At the r2SCAN+rVV10 level, SF4 adsorbed on Ir(111), with a quarter layer of O in fcc hollows (2×2) (coverage 0.98 per nm², intact) (remark: at best metastable, as a reacted form is lower in r2SCAN+rVV10) shows a minimum S-Ir distance between adsorbate S and surface Ir of 2.23 Å and a largest change in S-F bond length on adsorption of -0.018 Å.